LaAuOS (Cmme), neutral Ar interstitial, 32-atom cell, from the pure elements | hybrid DFT (HSE06) (remark: doubtful: it includes the strain energy of another functional's geometry) | defect formation energy 4.27 eV